Calculated properties

* gaseous Ge(SiMe3)Cl3, name: trichloro(trimethylsilyl)germane: ωB97M-V without VV10//ωB97X-D3(BJ) (remark: not checked against measurements) mean static electronic polarisability 20.5 Å3
* reaction Ni(Me-amd)* → Ni(CH3NC(CH3)NCH2)* + H* on Al/Ni-terminated NiAl(110), Me-amd: N,N'-dimethylacetamidinate: harmonic transition-state theory on RPBE//rev-vdW-DF2 200 °C forward rate constant, log10(k/s⁻¹) 0.0, 300 °C forward rate constant, log10(k/s⁻¹) 2.2, 400 °C forward rate constant, log10(k/s⁻¹) 3.8, log10 of the reverse rate constant in s⁻¹ at 300 °C, per site at unit coverages 6.9
* gas-phase reaction between MoO2F2 and Si2H6 yielding the addition product Mo(SiH3O)2F2: ωB97X-D3(BJ) first reactant's Hirshfeld charge on molybdenum 1.10 e, reacting Si–Si bond distance in reactant 2 2.33 Å, bond order (Mayer) of the second reactant's Si-Si bond involved in the reaction 0.95, Hirshfeld charge of the reacting Si atom in the second reactant 0.2 e
* bixbyite In2O3 (Ia-3, no. 206), interstitial oxygen, charge +1, spin 1/2, about C1 symmetry, nucleus: O with 1 O at 1.32 Å and 2 In at 2.18 to 2.32 Å, part of the defect and with the most spin: DD-PBE0 on HSE06 geometries Fermi contact hyperfine coupling a_iso of ¹⁷O -45.4 MHz, ¹⁷O dipolar hyperfine coupling T (A∥ = a_iso + 2T) -96.1 MHz, quadrupolar coupling constant χ of oxygen-17 14.5 MHz, Voronoi spin population of the atom 0.544 electrons
* reaction Ru(cymene)* + O* → Ru(cyclo[C(CH(CH2)(CH3))CHCHC(CH3)CHCH])* + OH* on Ru(10-15), cymene: p-cymene: optB88-vdW//rev-vdW-DF2 (remark: this method puts whole depositions too far uphill) reaction energy at infinite separation of the adsorbed species 0.01 eV
* cubic GaAs (F-43m, no. 216), non-dissociated screw dislocation, Burgers vector 1/2⟨110⟩, line along ⟨110⟩, core structure: shuffle set, in the middle of a six-membered ring, dipole array with cores 20 Å apart: r2SCAN meta-GGA (remark: not checked against measurements) lower end of the bond-angle range in the core region 90 degrees, upper limit of the bond-angle range at the core 131 degrees, minimum Voronoi atomic volume deviation from the bulk value in the core region -2.2 %, maximum change in atomic Voronoi volume relative to bulk at the dislocation core 1.8 %
* [B(C2H3O2)(OH)2] dissolved in water, trigonal planar, singlet, ligand bound by 1 carboxyl O; ligand, in any protonation state: acetate: B3LYP-D4/C-PCM with no outer waters O–H distance for the bond involving the most positive hydrogen atom 0.970 Å, E_ZPE 222.4 kJ/mol, coordination number of B 3
* amorphous In-Ga-Zn oxide (In:Ga:Zn = 2:1:2), Ga atom (neighbours O at 1.88, 1.91 and 1.94 Å; nearest metal In at 2.99 Å; 1.81 Å from the defect) with the most spin in its sphere at an O vacancy holding one H (charge 0; as H on metal; the missing O was bonded to 3 In and 1 Ga; nearest metals Ga at 1.8 Å, In at 2.4 Å, In at 2.5 Å, In at 2.6 Å and Ga at 3.4 Å): HSE06 on r2SCAN geometries (remark: not checked against measurements; a learned potential made the glass; it may ionize in a larger cell; this method's Ga and In couplings were 30 to 70% too small in two measured radicals; the isotropic part lacks core polarization; this form is never the stable one in HSE06) isotropic hyperfine parameter for ⁶⁹Ga 3689 MHz, smallest-magnitude principal value of the ⁶⁹Ga hyperfine tensor 3608 MHz, principal value of A(⁶⁹Ga) with the second-largest magnitude 3609 MHz, ⁶⁹Ga hyperfine coupling A_zz (largest-magnitude principal value) 3850 MHz
* α-quartz SiO2 (P3221), interstitial C, charge -2, atom: C with 1 O at 1.45 Å and 2 Si at 1.75 Å, part of the defect: PBEsol ΔSCF on r2SCAN geometries (remark: such values missed their lab check) C 1s binding energy minus that of carbon substituting for silicon in charge state 0 -11.01 eV
* BaZrO3 perovskite, (001) film at +1% biaxial strain, space group Fmmm: HSE06 on r2SCAN+rVV10 geometries (remark: not checked against measurements; its symmetry isn't settled) calculated bandgap energy 4.66 eV
* gas-phase reaction Ti(NHEt)(NMe2)3 → Ti(NMe2)3 + NHEt: a collision-limit estimate on ωB97M(2)//PBE0-D3(BJ) (remark: not checked against measurements) common logarithm of an upper bound on the high-pressure-limit rate constant in s⁻¹ at 200 °C -20.7, common logarithm of an upper bound on the high-pressure-limit rate constant in s⁻¹ at 300 °C -13.6, common logarithm of an upper bound on the high-pressure-limit rate constant in s⁻¹ at 400 °C -8.7
* Si4O5N2 in non-crystalline form, reaction Si-N + HF → Si-F + H-N of one molecule with one Si-N bond, N bound to 3 Si is displaced from Si with 2 O and 2 N ligands, at a single representative 1.73 Å bond forming Si–N–Si angles of 131° and 131°: transition-state theory on r2SCAN+rVV10 (remark: not checked against measurements; a learned potential made the glass; the highest of 2 saddles; rough, as the saddle's unstable mode wasn't resolved; the attacked bond doesn't fully break; a higher saddle may lie on the way; no tunnelling or back reaction) log10(A/s⁻¹) at 25 °C (ZPE term included in A) 11.8, log10 of the rate constant in s⁻¹ from the pre-reaction complex at 400 °C 2.1, log10(r/s⁻¹) for the per-bond rate r at 400 °C and an equilibrium gas pressure of 1 bar -1.0, log10(A/s⁻¹) at 400 °C (ZPE term included in A) 11.7, log10 of the rate constant in s⁻¹ from the pre-reaction complex at 900 °C 6.1, log10(r/s⁻¹) for the per-bond rate r at 900 °C and an equilibrium gas pressure of 1 bar 1.6
* non-crystalline TiO2 with 4.1 surface OH groups per square nanometer, reaction Si(nPr)(OMe)3 → Si(nPr)(OMe)2* + OMe* (Si(nPr)(OMe)3 = trimethoxy(propyl)silane), A = 1.46 nm² per cell: r2SCAN+rVV10 (remark: not checked against measurements; one patch of a glass that a learned potential made) energy of the adsorbed products relative to the separated reactants -1.61 eV
* gaseous Mo(PMe3)2⁺, sextet, cation of: bis(trimethylphosphine)molybdenum: r2SCAN-D4//ωB97X-D3(BJ) electronic energy gap (quartet minus sextet) 0.72 eV
* Ge–S bond oxidation in GeH2(OH)-SGeH3 (GeS2 cluster model) by aqueous Br2, stepwise oxidation mechanism, 3 additional explicit waters, etchant concentration 1 mol/L: ωB97M-V/SMD//B3LYP-D4 (remark: this method missed its lab check; the change with temperature is unreliable; the vibrations don't confirm a saddle; B3LYP-D4 and ωB97M-V disagree, so the saddle may be misplaced) Δ‡G at 80 °C (greatest increase from the reactants or any preceding local minimum) 42.4 kJ/mol, log10 of the Eyring rate constant per bond (s⁻¹) at 80 °C and 1 M etchant 6.6
* amorphous In-Zn mixed oxide with a molar In-to-Zn ratio of 1:2, O atom (bonded to 1 In and 3 Zn; 3.72 Å from the defect) at an O vacancy (charge 0; the missing O was bonded to 3 In and 1 Zn; nearest metals In at 1.2 Å, Zn at 2.1 Å, In at 2.3 Å, In at 3.1 Å and In at 3.2 Å): HSE06 on r2SCAN geometries (remark: such values missed their lab check; a learned potential made the glass; the structure isn't a minimum in HSE06; the sign means little, as η is near 1) ¹⁷O QCC (C_Q) -1.90 MHz
* H interstitial in amorphous Ga-Zn-O (Ga:Zn = 2:1), 168-atom model no. 1, E_F = E_CBM, chemical potential from ½H2: DD-PBE0 (remark: a learned potential made the glass; the activation energy is too high, to judge by measurements) sum of the lowest formation energy and the long-range migration barrier, charge +1 1.74 eV
* clean Ge(001)-(2×1) with a top layer of Si, reaction GeH4(g) → GeH3* + H* (dissociative adsorption) at the two atoms of one dimer (bare Si and bare Si), A = 2.56 nm² per surface cell: transition-state theory on rev-vdW-DF2//r2SCAN+rVV10 (remark: r2SCAN+rVV10 missed its lab check on barriers) common logarithm of the barrier-crossing frequency per free site, in s⁻¹, from the gas at 1 Torr and 300 °C 2.6, common logarithm of the barrier-crossing frequency per free site, in s⁻¹, from the gas at 1 Torr and 400 °C 2.6, common logarithm of the barrier-crossing frequency per free site, in s⁻¹, from the gas at 1 Torr and 500 °C 2.7, log10 of the rate constant in s⁻¹ from the adsorbed state at 300 °C 9.2, log10 of the rate constant in s⁻¹ from the adsorbed state at 400 °C 9.7, log10 of the rate constant in s⁻¹ from the adsorbed state at 500 °C 10.0
* In-substituted wurtzite AlN (8.33% cation-site substitution), single-domain (0001) epitaxial film, +1% biaxial strain, alloy modeled by one Al44In4N48 SQS: DFT-LDA (remark: the same calculation in r2SCAN+rVV10 missed its lab check) d33,f along the film normal 5.21 pm/V
* wurtzite GaN, tantalum-for-gallium substitution, lowest-energy configuration for each charge state: DD-r2SCAN (remark: not checked against measurements) (+/2+) defect level above the top of the valence band 3.14 eV, shift per unit pressure of the (+2/+1) defect level measured from the valence band edge, E_T − E_V -3 meV/GPa, pressure coefficient of the depth of the (+2/+1) charge transition level below the conduction band edge 41 meV/GPa
* bare silicon (100) with p(2×2) dimer buckling, one impact of a neutral 25 eV He atom, normally incident, aimed 1.79 Å from a top-layer Si atom and 0.84 Å from one 1.4 Å deep, substrate temperature 0 K, depths relative to the highest substrate atom, negative above it: r2SCAN molecular dynamics (remark: one trajectory, not a mean) kinetic energy of the impinging particle at a simulation time of 0.4 fs 24.93 eV, kinetic energy of the impinging particle at a simulation time of 2.3 fs 24.73 eV, kinetic energy of the impinging particle at a simulation time of 4.1 fs 24.15 eV, kinetic energy of the impinging particle at a simulation time of 6.1 fs 22.91 eV, kinetic energy of the impinging particle at a simulation time of 8.1 fs 21.09 eV, kinetic energy of the impinging particle at a simulation time of 10.1 fs 17.76 eV
* gaseous Sn(NMe2)3, name: tris(dimethylamido)tin: ωB97M-V//ωB97X-D3(BJ) (remark: not checked against measurements) vertical IE 6.82 eV, adiabatic IE 6.28 eV, vertical electron affinity 1.54 eV, adiabatic electron affinity 2.31 eV, VDE of the anion 2.72 eV
* clean (110) surface of molybdenum, Cl atom (bonded to 3 Mo of the surface; one of 3 alike) of reacted MoOCl4 (split into ClMoO (on Mo) and 3 × Cl (on Mo)), θ = 0.89 nm⁻²: PBEsol ΔSCF on r2SCAN+rVV10 geometries (remark: not checked against measurements; other products may be lower) ΔE_B(Cl 2p3/2) relative to Mo-bonded Cl in MoOCl4 gas with the surface's pre-adsorption work function added -1.68 eV
* zinc-blende AlAs (F-43m), Ge on Al's site, charge +1, no free-carrier scattering, 1e20 defects/cm³: PBEsol (partly with r2SCAN force constants) + T-matrix and Boltzmann transport (remark: the same calculation in r2SCAN missed its lab check on dopants that give free carriers) lattice thermal conductivity at 300 K with defect scattering from the mass difference only 49.9 W/(m·K)
* aqueous half-reaction [MoO2F2(H2O)2] + H⁺ + e⁻ ⇌ [MoOF2(OH)(H2O)2]: ωB97M-V/C-PCM//B3LYP-D4 with no outer waters (remark: the same calculation in ωB97M-V/SMD missed its lab check; a structure keeps a stray imaginary mode) standard redox potential (vs. SHE) 0.18 V
* isolated neutral Mo–I diatomic system, b = 0 trajectory on the lowest electronic state found, as a function of relative translational energy: scalar-relativistic ωB97M-V (remark: not checked against measurements) distance of closest approach r_0 at E = 1000 eV 0.710 Å, distance of closest approach r_0 at E = 3000 eV 0.509 Å
* gaseous Mo(NtBu)(NMe2)⁻, triplet, anion of: (tert-butylimido)(dimethylamido)molybdenum: ωB97X-D3(BJ) zero-point energy E_ZP 5.629 eV
* adlayer of atomic N on Al-terminated D023-ZrAl3(110), in-plane cell area 1.47 nm²: optB88-vdW//rev-vdW-DF2 (remark: not checked against measurements; the surface itself rearranges; lies above a mixture of thinner and denser layers in rev-vdW-DF2) E_f per adsorbate at 4.1 nm⁻² (average, referenced to N2(g)) -1.41 eV, E_f per adsorbate at 6.1 nm⁻² (average, referenced to N2(g)) -1.35 eV
* P21/c ZrO2 co-doped with 3.12% Sc on the cation sublattice and 1.56% F on the anion sublattice, 0 GPa, Zr31ScO63F quasirandom supercell, single configuration: r2SCAN meta-GGA (remark: not checked against measurements) mean high-frequency relative permittivity 4.81
* underdense amorphous InGaZnO4 of density 4.75 g/cm³, O atom (bonded to 2 In, 1 Ga and 1 Zn at 1.82 to 2.54 Å), quenched sample no. 4, free of defects: r2SCAN meta-GGA (remark: such values missed their lab check; a learned potential made the glass) ¹⁷O QCC (C_Q) 4.36 MHz, asymmetry parameter η of the electric field gradient tensor 0.19
* cubic NiSc (Pm-3m, no. 221): r2SCAN meta-GGA (remark: not checked against measurements) open Fermi surface sheets as a percentage of total Fermi surface area 82 %, contribution of closed electron sheets to the total Fermi surface area 18 %
* the gas-phase reaction GeCl3(OMe) → GeHCl3 + HCHO: CCSD(T)//PBE0-D3(BJ) (remark: not checked against measurements) ΔH(298 K) of reaction 121.3 kJ/mol